DFT results

BiSr4Te3 in Pm-3m, S atom occupying a Te lattice site (S_Te), 1 of 12 replaced | hybrid DFT (HSE06) | energy of substitution -0.3 eV